Calculated properties

## HF-mediated Si–O bond scission in the SiO2 model cluster SiF3-OSi(OH)3 in water, 2 additional explicit H₂O, etchant at 1 mol L⁻¹, alternative pathway (associative) rather than the lowest found
ωB97M-V/C-PCM//B3LYP-D4 results
remark: this method missed its lab check
largest free energy barrier at 25 °C measured from the reactants or any preceding minimum: 56.0 kJ mol⁻¹

## gas-phase dissociation Co(CO)(NO)(CNMe) → Co(CO)(NO) + CNMe, CNMe: methyl isocyanide
CCSD(T)//ωB97X-D3(BJ) results
remark: not checked against measurements; some of this molecule's thresholds have a large triples correction
bond cleavage energy at 0 K: 1.87 eV